Computed values

Compound, Space group, System, Theory, Specific surface energy [J m-2], experiment
(2 1 1)-oriented Ta4CoIr surface, I422, spin-restricted, r²SCAN, 2.7, -
(1 1 0)-oriented VMo3 surface, P4/mmm, -, r²SCAN, 3.0, -
(0 0 1)-oriented monoclinic Ba2TiO4 surface, -, -, r²SCAN, 0.7, -
(1 0 -1)-oriented Sr2TiO4 surface, P21/c, -, r²SCAN, 0.9, -
YNi2, P6/mmm, (10-11) surface, r²SCAN, 1.4, -
(0 0 1)-oriented YZrSb surface, I4/mmm, -, r²SCAN, 0.9, -
ScMgTl, P63/mmc, (21-30) surface, r²SCAN, 1.1, -
MgPd2Si2, I4/mmm, "(101) surface, another cut", r²SCAN, 1.0, -
(0001)-oriented HfIr2Sn2Sb surface, P3m1, -, r²SCAN, 0.7, -
(1 1 1)-oriented cubic SrF2 surface, Fm-3m, -, r²SCAN, 0.4, "surface energy 0.43 J/m² (single crystal, (111) face, cleavage)"
(1 2 0)-oriented Mg2TiO4 surface, Pnma, -, r²SCAN, 1.3, -
L12 YPd3, Pm-3m, (110) surface, r²SCAN, 1.6, -
(1 1 0)-oriented ScNi2Zn surface, Fm-3m, spin-restricted, r²SCAN, 1.5, -
Y3InB, Pm-3m, (110) surface, r²SCAN, 1.2, -
(1 0 1)-oriented Ti4NbMoAl2 surface, I4/mmm, -, r²SCAN, 2.2, -
YCuSn, P63mc, (0001) surface, r²SCAN, 1.5, -
(1 1 1)-oriented AgAuZn2 surface, Fm-3m, -, r²SCAN, 1.1, -
(1 1 0)-oriented ScPd2Sb surface, Fm-3m, -, r²SCAN+rVV10, 1.2, -
(1 0 1)-oriented LaMgAl surface, Imma, -, r²SCAN, 1.0, -
YPd2Sb, Fm-3m, (110) surface, r²SCAN, 0.9, -
(1 1 1)-oriented YB2C2 surface, P4/mbm, -, r²SCAN, 1.8, -
(20-21)-oriented ScAgSn surface, P-62m, -, r²SCAN, 1.1, -
(1 0 0)-oriented VCr3 surface, Fm-3m, -, r²SCAN, 2.5, -
LaMgGa, P-62m, (11-20) surface, r²SCAN, 1.0, -